Relaxed structures from a DFT study of a Si vacancy near the interface of nitrided SiO2 on Si(110)

They can include metastable forms and reference structures, such as a clean host or a free molecule. Learned potentials proposed many of the starting structures, and made any amorphous part.

A periodic cell (H4N8O68Si154, charge +1, net moment 1 μB), relaxed in HSE06:
234
Lattice="10.8886 0 0 0 11.5491 0 -0.726 -0.4287 31.4864" pbc="T T T"
Si 1.336 7.777 0.558
Si 2.533 5.647 0.727
Si 7.738 1.765 0.89
Si 2.819 9.535 0.904
Si 6.543 11.322 0.95
Si 7.963 5.509 0.958
Si 6.673 7.485 0.962
Si 1.252 11.347 1.015
Si 2.353 1.891 1.089
Si 1.08 3.863 1.114
Si 7.966 9.439 1.072
Si 6.503 3.696 1.193
Si 10.793 7.606 2.631
Si 9.317 1.782 2.719
Si 3.82 5.71 2.821
Si 9.354 5.714 2.838
Si 5.298 7.532 2.883
Si 3.965 9.472 2.923
Si 9.366 9.482 2.94
Si 5.226 11.422 2.897
Si 10.722 11.415 2.905
Si 3.799 1.772 2.962
Si 5.103 3.741 3.012
Si 10.608 3.754 2.962
Si 7.977 1.815 4.696
Si 1.141 7.58 4.686
Si 1.153 3.731 4.823
Si 6.606 3.751 4.803
Si 2.495 5.671 4.821
Si 7.979 5.681 4.767
Si 6.602 7.564 4.82
Si 2.506 9.488 4.767
Si 7.98 9.478 4.837
Si 1.15 11.423 4.836
Si 6.639 11.431 4.779
Si 2.488 1.794 4.877
Si 3.892 1.806 6.745
Si 9.324 1.827 6.652
Si 5.23 3.746 6.714
Si 10.699 3.751 6.729
Si 9.331 5.66 6.694
Si 5.216 7.574 6.718
Si 10.708 7.564 6.659
Si 3.869 9.503 6.684
Si 5.239 11.423 6.683
Si 10.663 11.426 6.729
Si 9.336 9.492 6.752
Si 3.85 5.66 6.852
Si 1.147 -0.117 8.626
Si 2.51 1.802 8.64
Si 7.947 1.79 8.578
Si 6.606 3.767 8.589
Si 7.972 5.68 8.616
Si 1.17 7.573 8.628
Si 6.592 7.586 8.608
Si 2.508 9.509 8.599
Si 7.952 9.511 8.643
Si 6.582 11.429 8.611
Si 1.164 3.737 8.662
Si 2.531 5.641 8.937
Si -0.209 -0.115 10.535
Si 9.297 1.793 10.492
Si 5.337 3.563 10.517
Si 10.643 3.704 10.512
Si 9.33 5.665 10.53
Si -0.237 7.618 10.506
Si 5.267 7.651 10.52
Si 3.853 9.519 10.516
Si 5.257 -0.126 10.555
Si 3.839 1.793 10.569
Si 9.299 9.538 10.557
Si 2.548 5.647 12.018
Si 1.147 -0.112 12.449
Si 7.943 1.787 12.395
Si 1.171 3.742 12.364
Si 6.612 3.761 12.435
Si 7.961 5.694 12.439
Si 1.179 7.577 12.369
Si 6.607 7.616 12.422
Si 2.515 9.518 12.434
Si 6.584 -0.11 12.498
Si 2.511 1.798 12.5
Si 7.97 9.531 12.486
Si 3.901 5.671 14.054
Si -0.22 -0.105 14.348
Si 9.294 1.807 14.315
Si -0.249 3.746 14.252
Si 5.201 3.726 14.285
Si -0.177 7.576 14.335
Si 5.239 7.608 14.305
Si 3.902 9.545 14.334
Si 3.877 1.784 14.427
Si 9.315 5.676 14.364
Si 9.351 9.517 14.39
Si 5.28 -0.116 14.465
Si 2.52 5.636 15.992
Si 1.128 3.756 16.106
Si 7.94 1.809 16.245
Si 6.575 3.714 16.166
Si 1.283 7.607 16.174
Si 6.671 7.634 16.183
Si 2.529 9.58 16.219
Si 1.072 -0.116 16.306
Si 2.413 1.823 16.289
Si 7.911 5.655 16.27
Si 6.621 -0.16 16.449
Si 8.076 9.511 16.382
Si 3.936 5.646 17.871
Si 5.217 3.714 18.049
Si -0.167 3.796 18.029
Si 9.431 5.723 18.045
Si 5.205 7.582 17.959
Si 9.317 1.897 18.136
Si 0.012 7.51 18.114
Si 3.733 1.787 18.219
Si 3.775 9.399 18.201
Si 5.077 -0.092 18.322
Si -0.273 -0.047 18.282
Si 9.486 9.387 18.343
H 8.453 1.981 19.345
O 0.904 3.982 19.272
O 6.318 4.012 19.264
O 3.189 5.828 19.33
O 5.918 7.489 19.427
O 2.728 8.93 19.393
O 0.689 0.27 19.572
O 9.071 5.937 19.659
N 0.649 7.106 19.725
O 8.631 9.043 19.707
O 5.606 0.399 19.851
N 3.145 1.407 19.867
Si 1.846 8.091 20.494
Si 1.641 1.059 20.608
Si 10.278 6.354 20.703
Si 4.599 1.29 20.816
Si 1.029 3.932 20.895
Si 5.983 4.043 20.86
Si 3.436 5.697 20.938
Si 5.906 7.145 21.002
O 4.934 2.851 21.06
O 0.893 2.36 21.249
N 5.175 5.557 21.248
Si 8.532 8.477 21.235
O 2.5 4.449 21.371
O 1.1 9.247 21.357
O 7.42 7.329 21.453
N -0.231 4.906 21.578
N 2.837 7.178 21.616
O 7.309 3.567 21.668
O 9.825 7.591 21.656
O 5.149 8.301 21.848
O 1.973 0.117 21.86
O 8.272 9.785 22.119
O 4.656 0.678 22.299
O 8.236 0.927 22.299
Si 1.704 10.222 22.491
Si 3.809 8.127 22.733
Si 7.793 2.443 22.762
O 3.083 9.543 22.993
Si 9.996 4.531 23.146
Si 8.041 11.041 23.09
O 9.159 3.13 23.322
O 8.973 5.684 23.63
Si 5.509 0.771 23.677
O 6.472 2.12 23.707
O 0.687 10.404 23.696
O 6.537 11.063 23.701
O 0.454 4.488 24.056
O 4.224 7.571 24.198
O 9.067 10.854 24.312
O 6.73 6.835 24.521
O 4.425 0.677 24.886
Si 8.141 6.148 24.947
Si -0.344 10.601 24.894
Si 5.305 6.994 25.267
Si 0.901 5.165 25.447
O 0.768 6.798 25.432
O 4.761 5.558 25.704
O 9.024 7.266 25.703
O 0.032 0.375 25.752
H 7.862 4.996 25.812
O -0.238 9.28 25.828
O 2.365 4.613 25.861
Si -0.393 7.705 26.166
Si 4.145 -0.051 26.309
O 5.014 10.163 26.333
O -0.252 4.713 26.491
Si 3.797 4.708 26.643
O 5.518 7.764 26.688
O 2.63 11.039 26.721
O 4.654 3.346 26.874
Si -0.437 0.768 27.247
O 8.969 0.122 27.408
Si 5.619 9.18 27.446
O 4.689 0.867 27.507
O -0.455 2.346 27.517
O 7.145 9.644 27.701
O -0.288 7.468 27.766
Si -0.203 3.897 27.865
Si 4.838 2.333 28.122
O 3.525 5.343 28.113
Si 1.909 10.715 28.151
O 0.623 0.119 28.292
O 1.497 9.175 28.426
Si 8.199 10.646 28.387
O 1.239 4.144 28.532
O 9.582 4.509 28.879
O 4.794 9.203 28.872
O 6.193 2.289 29.008
Si 0.68 7.878 28.986
O 3.638 2.736 29.109
O 9.334 9.726 29.071
Si 2.288 5.207 29.157
O 1.719 6.697 29.299
O 2.965 11.039 29.355
O 7.435 -0.005 29.493
O 8.592 2.38 29.849
Si 7.245 1.521 29.997
Si 3.994 9.988 30.06
Si 9.116 3.842 30.269
H 2.706 0.981 30.534
N -0.109 8.027 30.532
Si 9.667 9.337 30.593
Si 3.425 3.111 30.661
N 2.632 4.651 30.753
O 8.056 4.801 31.028
O 4.983 10.843 31.006
O 3.112 9.058 31.067
N 2.625 1.73 31.214
O -0.518 3.552 31.221
H 5.071 7.104 31.245
O 4.865 3.356 31.329
O 8.286 8.922 31.298
O -0.571 10.655 31.291

A periodic cell (H4N8O68Si154), relaxed in HSE06:
234
Lattice="10.8886 0 0 0 11.5491 0 -0.726 -0.4287 31.4864" pbc="T T T"
Si 1.334 7.725 0.563
Si 2.538 5.597 0.711
Si 7.736 1.706 0.882
Si 2.824 9.476 0.909
Si 7.968 5.452 0.974
Si 6.678 7.428 0.99
Si 1.267 11.292 1.019
Si 6.543 11.264 0.962
Si 2.37 1.836 1.091
Si 1.087 3.805 1.107
Si 7.968 9.383 1.089
Si 6.498 3.639 1.177
Si 10.796 7.543 2.643
Si 9.327 1.698 2.701
Si 3.827 5.642 2.772
Si 9.36 5.648 2.848
Si 10.603 3.677 2.943
Si 5.303 7.463 2.915
Si 3.962 9.399 2.935
Si 5.233 11.344 2.916
Si 10.736 11.339 2.908
Si 3.796 1.692 2.974
Si 5.102 3.665 2.993
Si 9.37 9.413 2.954
Si 7.995 1.717 4.676
Si 2.482 5.584 4.723
Si 1.142 7.504 4.704
Si 1.136 3.648 4.804
Si 6.645 3.657 4.753
Si 7.992 5.609 4.78
Si 2.509 9.412 4.79
Si 6.654 11.339 4.797
Si 2.472 1.705 4.888
Si 6.61 7.489 4.862
Si 8.004 9.382 4.869
Si 1.125 11.328 4.866
Si 5.283 3.647 6.644
Si 3.885 5.539 6.649
Si 3.9 1.728 6.738
Si 9.312 1.738 6.651
Si 10.676 3.666 6.714
Si 9.316 5.593 6.73
Si -0.119 7.446 6.734
Si 3.877 9.425 6.713
Si 5.256 11.346 6.704
Si 5.207 7.482 6.756
Si 9.305 9.338 6.835
Si 10.612 11.309 6.758
Si 2.492 1.679 8.624
Si 7.948 1.762 8.582
Si 1.192 3.638 8.594
Si 6.567 3.687 8.587
Si 7.916 5.618 8.646
Si 2.521 9.413 8.638
Si 1.127 11.322 8.629
Si 6.608 11.368 8.637
Si 2.801 5.346 8.743
Si 1.338 7.372 8.686
Si 7.852 9.36 8.729
Si 6.387 7.422 8.8
Si 4.932 3.887 10.256
Si -0.231 -0.116 10.538
Si 3.865 1.802 10.514
Si 9.334 1.84 10.489
Si -0.157 3.757 10.501
Si 9.331 5.664 10.533
Si -0.158 7.569 10.517
Si 5.249 -0.118 10.553
Si 3.849 9.528 10.572
Si 9.326 9.485 10.561
Si 4.899 7.424 10.804
Si 6.416 3.88 12.231
Si 2.861 6.015 12.202
Si 7.863 1.936 12.318
Si 1.369 3.968 12.292
Si 1.133 0.02 12.45
Si 7.905 5.721 12.416
Si 1.205 7.696 12.434
Si 6.611 -0.045 12.469
Si 2.541 1.913 12.451
Si 6.557 7.654 12.465
Si 7.954 9.557 12.474
Si 2.494 9.662 12.47
Si 9.285 1.963 14.224
Si 5.218 3.815 14.248
Si -0.163 3.875 14.166
Si -0.265 0.011 14.319
Si 9.307 5.74 14.329
Si 3.958 5.791 14.271
Si -0.199 7.663 14.348
Si 5.302 -0.027 14.446
Si 3.888 1.872 14.399
Si 5.29 7.716 14.42
Si 3.916 9.638 14.357
Si 9.337 9.601 14.384
Si 1.127 3.827 16.092
Si 6.585 3.791 16.143
Si 2.497 5.719 16.09
Si 7.981 1.918 16.206
Si 1.271 7.697 16.185
Si 2.514 9.676 16.223
Si 1.045 -0.02 16.282
Si 2.422 1.898 16.267
Si 7.934 5.723 16.263
Si 6.729 7.731 16.261
Si 6.649 -0.054 16.429
Si 8.105 9.619 16.4
Si 3.936 5.719 17.911
Si 5.219 3.784 18.037
Si -0.15 3.856 18.027
Si 9.453 5.784 18.04
Si 5.214 7.655 17.988
Si 9.324 1.971 18.125
Si 0.017 7.586 18.122
Si 3.736 1.852 18.207
Si 3.779 9.475 18.193
Si -0.268 0.028 18.283
Si 5.097 -0.013 18.302
Si 9.5 9.466 18.356
H 8.431 2.06 19.313
O 0.931 4.029 19.271
O 6.311 4.067 19.271
O 3.208 5.888 19.378
O 2.762 8.985 19.412
O 5.859 7.587 19.491
O 0.698 0.329 19.576
O 9.085 5.997 19.657
N 0.667 7.161 19.73
O 8.632 9.103 19.714
O 5.622 0.468 19.842
N 3.152 1.461 19.865
Si 1.871 8.14 20.497
Si 1.653 1.11 20.609
Si 10.293 6.404 20.698
Si 4.606 1.342 20.808
Si 1.044 3.979 20.894
Si 5.984 4.088 20.866
Si 3.449 5.745 20.976
Si 5.904 7.197 21.048
O 4.932 2.901 21.079
Si 8.542 8.518 21.23
O 0.907 2.41 21.259
N 5.187 5.601 21.286
O 2.505 4.499 21.401
O 1.119 9.293 21.359
O 7.432 7.368 21.456
N -0.224 4.949 21.572
N 2.848 7.23 21.642
O 7.309 3.596 21.671
O 9.836 7.636 21.657
O 1.983 0.165 21.866
O 5.174 8.334 21.943
O 8.282 9.816 22.131
O 4.663 0.712 22.29
O 8.239 0.954 22.31
Si 1.712 10.269 22.494
Si 7.789 2.47 22.763
Si 3.803 8.167 22.776
O 3.082 9.589 23.028
Si 9.994 4.559 23.13
Si 8.043 11.068 23.098
O 9.156 3.158 23.317
O 8.97 5.71 23.617
Si 5.505 0.789 23.672
O 6.469 2.14 23.711
O 0.676 10.439 23.685
O 6.536 11.085 23.7
O 0.446 4.497 24.048
O 4.188 7.585 24.243
O 9.06 10.877 24.329
O 6.712 6.837 24.515
O 4.421 0.662 24.882
Si 8.129 6.158 24.932
Si -0.346 10.607 24.893
Si 5.29 6.981 25.274
Si 0.892 5.155 25.447
O 0.757 6.787 25.438
O 4.76 5.531 25.691
O 9.01 7.271 25.7
O 0.044 0.367 25.764
H 7.856 4.998 25.789
O -0.237 9.273 25.81
O 2.358 4.6 25.852
Si -0.403 7.702 26.163
Si 4.147 -0.081 26.3
O 5.015 10.13 26.324
O -0.26 4.69 26.487
Si 3.795 4.68 26.631
O 5.516 7.729 26.703
O 2.634 11.008 26.721
O 4.645 3.313 26.858
Si -0.431 0.744 27.26
O 8.981 0.083 27.413
Si 5.62 9.154 27.446
O 4.697 0.834 27.496
O -0.464 2.321 27.522
O 7.149 9.613 27.69
O -0.304 7.462 27.761
Si -0.206 3.873 27.863
Si 4.837 2.302 28.11
O 3.532 5.311 28.103
Si 1.914 10.685 28.155
O 0.634 0.098 28.3
O 1.492 9.147 28.424
Si 8.2 10.611 28.389
O 1.245 4.111 28.507
O 9.586 4.479 28.885
O 4.797 9.172 28.869
O 6.192 2.26 28.993
Si 0.674 7.848 28.984
O 3.631 2.694 29.093
Si 2.289 5.172 29.143
O 9.326 9.69 29.082
O 1.713 6.66 29.267
O 2.972 10.999 29.358
O 7.42 -0.038 29.477
O 8.584 2.343 29.836
Si 7.235 1.486 29.993
Si 3.993 9.941 30.067
Si 9.123 3.795 30.273
H 2.732 0.936 30.538
N -0.111 7.982 30.531
Si 3.43 3.072 30.649
Si 9.666 9.293 30.603
N 2.632 4.61 30.73
O 8.072 4.751 31.044
O 4.982 10.788 31.016
O 3.11 9.002 31.06
N 2.639 1.69 31.213
O -0.5 3.481 31.201
O 4.879 3.321 31.297
H 5.061 7.044 31.283
O 8.288 8.878 31.309
O -0.561 10.607 31.294

A periodic cell (H4N8O68Si154, charge -1, net moment 1 μB), relaxed in HSE06:
234
Lattice="10.8886 0 0 0 11.5491 0 -0.726 -0.4287 31.4864" pbc="T T T"
Si 1.304 7.745 0.572
Si 2.513 5.619 0.721
Si 7.708 1.729 0.898
Si 2.792 9.499 0.917
Si 7.938 5.475 0.976
Si 6.651 7.453 0.994
Si 1.231 11.316 1.032
Si 6.512 11.287 0.967
Si 2.331 1.862 1.1
Si 1.054 3.832 1.112
Si 7.943 9.409 1.088
Si 6.468 3.663 1.194
Si 10.761 7.573 2.641
Si 9.291 1.732 2.723
Si 3.795 5.672 2.777
Si 9.325 5.675 2.853
Si 5.274 7.492 2.917
Si 3.932 9.427 2.937
Si 5.189 11.38 2.909
Si 10.702 11.371 2.921
Si 3.758 1.729 2.979
Si 5.071 3.697 3.014
Si 10.574 3.707 2.95
Si 9.336 9.445 2.957
Si 7.947 1.757 4.694
Si 2.457 5.619 4.731
Si 1.106 7.536 4.694
Si 1.109 3.682 4.812
Si 6.588 3.698 4.801
Si 7.951 5.638 4.786
Si 2.482 9.44 4.794
Si 6.602 11.383 4.788
Si 2.446 1.74 4.902
Si 6.574 7.522 4.867
Si 7.945 9.434 4.857
Si 1.104 11.359 4.874
Si 9.286 1.763 6.653
Si 5.232 3.702 6.713
Si 10.641 3.69 6.716
Si 3.808 5.588 6.692
Si 9.282 5.62 6.726
Si 10.675 7.52 6.682
Si 3.855 9.455 6.716
Si 5.227 11.38 6.713
Si 3.878 1.766 6.755
Si 5.173 7.502 6.762
Si 9.243 9.399 6.812
Si 10.597 11.348 6.768
Si 7.936 1.779 8.59
Si 1.173 3.717 8.575
Si 1.217 7.464 8.593
Si 2.49 9.452 8.631
Si 1.14 11.386 8.632
Si 6.594 11.381 8.64
Si 2.495 1.763 8.654
Si 6.546 3.691 8.653
Si 2.638 5.536 8.744
Si 7.9 5.619 8.655
Si 7.824 9.371 8.729
Si 6.367 7.418 8.802
Si -0.224 -0.115 10.536
Si 3.91 1.809 10.537
Si 9.346 1.833 10.49
Si -0.158 3.758 10.493
Si 5.056 3.856 10.454
Si 9.334 5.667 10.533
Si -0.177 7.587 10.499
Si 5.237 -0.138 10.556
Si 3.857 9.497 10.556
Si 9.315 9.492 10.556
Si 4.882 7.378 10.802
Si 2.942 5.972 12.078
Si 6.544 3.776 12.31
Si 1.398 3.951 12.265
Si 1.154 -0.007 12.447
Si 2.556 1.889 12.448
Si 7.944 1.864 12.369
Si 7.935 5.691 12.431
Si 1.252 7.647 12.383
Si 6.57 7.618 12.449
Si 6.624 -0.079 12.469
Si 7.96 9.526 12.474
Si 2.509 9.634 12.456
Si -0.123 3.844 14.152
Si 3.981 5.755 14.209
Si -0.217 -0.039 14.336
Si 9.356 1.907 14.253
Si 5.258 3.783 14.263
Si 9.35 5.713 14.326
Si -0.148 7.625 14.316
Si 3.938 9.606 14.343
Si 5.318 -0.054 14.443
Si 3.911 1.85 14.397
Si 5.309 7.681 14.405
Si 9.371 9.558 14.369
Si 1.16 3.804 16.084
Si 2.543 5.688 16.058
Si 8.013 1.886 16.21
Si 6.617 3.76 16.155
Si 1.307 7.663 16.169
Si 6.749 7.699 16.248
Si 2.554 9.639 16.221
Si 1.091 -0.061 16.291
Si 2.449 1.871 16.265
Si 7.964 5.697 16.254
Si 6.677 -0.084 16.422
Si 8.132 9.583 16.384
Si 3.965 5.695 17.896
Si -0.124 3.835 18.014
Si 5.252 3.762 18.039
Si 9.476 5.762 18.031
Si 5.244 7.63 17.983
Si 9.357 1.944 18.124
Si 0.044 7.559 18.105
Si 3.765 1.829 18.202
Si 3.812 9.45 18.19
Si -0.236 0 18.277
Si 5.128 -0.036 18.3
Si 9.524 9.44 18.339
H 8.483 2.034 19.327
O 0.949 4.015 19.27
O 6.334 4.049 19.284
O 3.231 5.867 19.368
O 2.787 8.973 19.415
O 5.886 7.56 19.491
O 0.717 0.302 19.585
O 9.107 5.979 19.652
N 0.688 7.146 19.726
O 8.656 9.077 19.704
O 5.645 0.447 19.848
N 3.174 1.443 19.865
Si 1.888 8.128 20.489
Si 1.674 1.094 20.605
Si 10.314 6.39 20.689
Si 4.626 1.324 20.805
Si 1.06 3.963 20.889
Si 5.997 4.073 20.872
Si 3.464 5.731 20.965
Si 5.923 7.178 21.047
O 4.952 2.881 21.091
Si 8.56 8.499 21.219
O 0.928 2.394 21.257
N 5.2 5.585 21.291
O 2.519 4.488 21.399
O 1.135 9.278 21.361
O 7.449 7.351 21.462
N -0.209 4.934 21.57
N 2.864 7.216 21.636
O 7.322 3.59 21.686
O 9.854 7.619 21.653
O 2.002 0.154 21.87
O 5.192 8.316 21.944
O 8.292 9.801 22.117
O 4.678 0.695 22.291
O 8.246 0.941 22.303
Si 1.73 10.257 22.491
Si 7.803 2.457 22.765
Si 3.817 8.152 22.769
O 3.099 9.574 23.025
Si 10.004 4.548 23.124
Si 8.051 11.052 23.084
O 9.174 3.141 23.318
O 8.97 5.692 23.614
Si 5.519 0.775 23.671
O 6.487 2.123 23.718
O 0.699 10.433 23.691
O 6.549 11.068 23.698
O 0.45 4.498 24.053
O 4.195 7.577 24.243
O 9.073 10.863 24.311
O 6.712 6.823 24.522
O 4.433 0.658 24.882
Si 8.135 6.149 24.93
Si -0.337 10.607 24.886
Si 5.291 6.979 25.281
O 0.758 6.79 25.445
Si 0.887 5.158 25.451
O 4.754 5.536 25.709
O 9.013 7.274 25.683
O 0.032 0.373 25.757
H 7.869 4.995 25.797
O -0.234 9.277 25.809
O 2.352 4.602 25.86
Si -0.405 7.707 26.163
Si 4.139 -0.075 26.302
O 4.999 10.132 26.332
O -0.273 4.697 26.485
Si 3.784 4.687 26.646
O 5.518 7.737 26.706
O 2.621 11.021 26.714
O 4.632 3.32 26.872
Si -0.448 0.753 27.252
O 8.964 0.093 27.405
O 4.682 0.843 27.499
O -0.482 2.331 27.514
Si 5.606 9.16 27.456
O 7.132 9.628 27.701
O -0.323 7.472 27.761
Si -0.228 3.882 27.864
Si 4.817 2.308 28.125
O 3.512 5.32 28.114
Si 1.9 10.695 28.148
O 0.619 0.109 28.29
O 1.473 9.158 28.415
Si 8.185 10.629 28.394
O 1.222 4.124 28.508
O 9.557 4.49 28.877
O 4.775 9.176 28.874
O 6.171 2.269 29.006
Si 0.652 7.864 28.988
O 3.609 2.701 29.102
O 9.315 9.709 29.08
Si 2.265 5.184 29.152
O 1.691 6.674 29.262
O 2.957 11.012 29.347
O 7.41 -0.018 29.48
O 8.563 2.362 29.841
Si 7.217 1.502 30.012
Si 3.971 9.955 30.071
Si 9.096 3.818 30.274
H 2.688 0.953 30.541
N -0.135 8.001 30.529
Si 9.643 9.312 30.606
Si 3.399 3.083 30.66
N 2.605 4.624 30.735
O 8.039 4.772 31.037
O 4.964 10.806 31.009
O 3.076 9.027 31.06
N 2.597 1.706 31.215
O -0.522 3.517 31.195
O 4.844 3.33 31.313
H 5.041 7.073 31.28
O 8.257 8.903 31.298
O -0.588 10.627 31.295

A periodic cell (H4N8O68Si154, charge -2), relaxed in HSE06:
234
Lattice="10.8886 0 0 0 11.5491 0 -0.726 -0.4287 31.4864" pbc="T T T"
Si 1.383 7.778 0.615
Si 2.586 5.65 0.766
Si 7.785 1.766 0.913
Si 2.882 9.53 0.941
Si 8.04 5.508 1.004
Si 6.75 7.486 0.982
Si 6.59 11.319 0.989
Si 1.333 11.356 1.045
Si 2.449 1.893 1.134
Si 8.032 9.448 1.115
Si 6.558 3.709 1.208
Si 1.146 3.847 1.156
Si 9.387 1.781 2.744
Si -0.027 7.603 2.696
Si 3.873 5.71 2.85
Si 9.425 5.709 2.879
Si 5.371 7.522 2.896
Si 5.3 11.418 2.948
Si 10.798 11.418 2.924
Si 3.873 1.771 3.012
Si 5.172 3.746 3.03
Si 10.685 3.751 3.012
Si 4.034 9.464 2.955
Si 9.44 9.487 2.973
Si 8.066 1.823 4.733
Si 6.685 3.746 4.818
Si 8.064 5.678 4.816
Si 1.219 7.558 4.757
Si 6.681 7.566 4.832
Si 2.565 9.481 4.8
Si 6.726 11.428 4.834
Si 2.545 1.8 4.918
Si 1.224 3.75 4.886
Si 2.605 5.669 4.886
Si 8.072 9.463 4.88
Si 1.214 11.42 4.864
Si 9.427 1.858 6.699
Si 5.297 3.769 6.706
Si 5.273 7.551 6.697
Si 3.922 9.488 6.72
Si 5.274 11.425 6.71
Si 10.699 11.419 6.739
Si 3.943 1.827 6.785
Si 9.415 5.652 6.755
Si -0.033 7.517 6.794
Si 9.43 9.442 6.806
Si -0.039 3.786 6.862
Si 3.901 5.656 6.946
Si 1.171 -0.115 8.629
Si 7.972 1.811 8.569
Si 6.607 3.728 8.624
Si 7.963 5.664 8.62
Si 6.595 7.591 8.623
Si 2.511 9.507 8.618
Si 7.97 9.495 8.645
Si 6.626 11.428 8.629
Si 2.515 1.81 8.669
Si 1.401 3.883 8.794
Si 1.408 7.43 8.771
Si 3.152 5.655 9.573
Si 4.979 3.891 10.319
Si 4.989 7.429 10.335
Si -0.223 -0.119 10.526
Si 5.231 -0.121 10.546
Si 3.897 1.81 10.546
Si 9.31 1.804 10.487
Si -0.208 3.709 10.496
Si 9.334 5.656 10.526
Si -0.205 7.598 10.502
Si 3.893 9.505 10.498
Si 9.312 9.507 10.554
Si 2.453 5.662 12.071
Si 6.438 3.791 12.24
Si 7.848 1.856 12.331
Si 6.445 7.553 12.255
Si 1.139 -0.115 12.431
Si 2.488 1.812 12.447
Si 1.115 3.745 12.413
Si 7.866 5.673 12.38
Si 1.112 7.568 12.434
Si 2.484 9.5 12.396
Si 7.868 9.468 12.418
Si 6.576 -0.111 12.462
Si 3.815 5.666 14.062
Si 5.155 3.74 14.202
Si 10.553 3.727 14.248
Si 5.188 7.587 14.235
Si -0.305 -0.109 14.29
Si 9.198 1.809 14.265
Si 9.229 5.669 14.322
Si -0.279 7.592 14.339
Si 3.862 9.535 14.299
Si 9.246 9.506 14.349
Si 5.237 -0.118 14.42
Si 3.838 1.79 14.384
Si 2.456 5.632 15.992
Si 1.063 3.75 16.09
Si 6.51 3.713 16.107
Si 6.609 7.631 16.129
Si 2.358 1.817 16.243
Si 7.873 1.805 16.213
Si 7.85 5.652 16.245
Si 1.213 7.603 16.155
Si 2.472 9.574 16.184
Si 1.005 -0.122 16.252
Si 6.553 -0.159 16.423
Si 8.004 9.517 16.358
Si 3.865 5.644 17.85
Si 5.149 7.573 17.91
Si 5.156 3.712 17.998
Si -0.219 3.79 18.008
Si 9.374 5.716 18.023
Si 9.26 1.891 18.101
Si -0.046 7.508 18.09
Si -0.318 -0.046 18.239
Si 3.675 1.779 18.181
Si 3.719 9.393 18.165
Si 5.021 -0.098 18.289
Si 9.43 9.391 18.306
O 6.258 3.993 19.235
H 8.415 1.959 19.327
O 0.845 3.981 19.272
O 3.145 5.831 19.334
O 5.877 7.477 19.388
O 2.697 8.923 19.398
O 0.633 0.273 19.555
O 9.028 5.919 19.658
N 0.602 7.101 19.716
O 8.589 9.059 19.701
O 5.549 0.389 19.837
N 3.093 1.42 19.858
Si 1.806 8.077 20.472
Si 1.59 1.058 20.58
Si 10.237 6.348 20.683
Si 4.549 1.288 20.789
Si 5.94 4.034 20.824
Si 0.99 3.926 20.882
Si 3.397 5.69 20.927
Si 5.866 7.142 20.955
O 4.904 2.84 21.073
N 5.141 5.552 21.233
Si 8.497 8.477 21.209
O 0.851 2.356 21.253
O 2.462 4.441 21.371
O 7.371 7.341 21.436
O 1.059 9.227 21.353
O 7.277 3.568 21.639
N -0.257 4.911 21.584
N 2.793 7.166 21.618
O 9.777 7.578 21.647
O 1.92 0.112 21.841
O 5.108 8.298 21.811
O 8.263 9.777 22.127
O 4.614 0.672 22.284
O 8.223 0.932 22.289
Si 1.67 10.214 22.465
Si 7.763 2.45 22.732
Si 3.776 8.126 22.703
O 3.054 9.544 22.973
Si 9.975 4.537 23.142
Si 8.028 11.044 23.074
O 9.119 3.143 23.314
Si 5.482 0.766 23.645
O 8.961 5.692 23.645
O 6.444 2.117 23.68
O 0.665 10.386 23.687
O 6.52 11.065 23.676
O 0.422 4.481 24.076
O 4.217 7.596 24.18
O 9.051 10.874 24.308
O 6.724 6.854 24.521
O 4.417 0.663 24.875
Si -0.36 10.595 24.885
Si 8.123 6.15 24.955
Si 5.292 7.022 25.253
O 0.748 6.791 25.449
Si 0.89 5.158 25.461
O 0.048 0.36 25.744
O 4.748 5.585 25.692
O 9.007 7.248 25.739
H 7.826 4.994 25.808
O -0.268 9.271 25.819
O 2.368 4.619 25.854
Si -0.408 7.702 26.191
Si 4.17 -0.051 26.311
O 5.114 10.216 26.359
O -0.238 4.699 26.525
Si 3.802 4.724 26.643
O 5.512 7.792 26.673
O 2.675 10.975 26.72
O 4.68 3.375 26.873
Si -0.4 0.746 27.25
O 9.01 0.094 27.412
O 4.655 0.907 27.495
O -0.419 2.325 27.517
Si 5.667 9.19 27.463
O 7.208 9.601 27.728
O -0.296 7.487 27.787
Si -0.159 3.87 27.895
Si 4.863 2.358 28.127
O 3.54 5.361 28.108
Si 1.956 10.683 28.163
O 0.678 0.105 28.276
O 1.523 9.151 28.43
Si 8.244 10.631 28.415
O 1.3 4.101 28.523
O 9.653 4.485 28.925
O 4.838 9.206 28.879
O 6.229 2.273 28.984
Si 0.688 7.869 29.014
O 3.682 2.774 29.123
O 9.394 9.74 29.101
Si 2.316 5.189 29.174
O 1.706 6.662 29.272
O 3.012 11.018 29.358
O 7.455 -0.005 29.48
O 8.617 2.374 29.838
Si 7.268 1.518 30.017
Si 4.04 9.976 30.09
Si 9.178 3.807 30.317
H 2.788 0.998 30.561
N -0.068 8.028 30.563
Si 9.732 9.358 30.633
Si 3.492 3.134 30.69
N 2.675 4.66 30.763
O 5.031 10.828 31.027
O 8.135 4.785 31.063
O 3.151 9.037 31.069
N 2.712 1.744 31.242
O -0.459 3.469 31.248
H 5.184 7.105 31.236
O 4.947 3.394 31.314
O 8.337 8.973 31.316
O -0.476 10.675 31.292
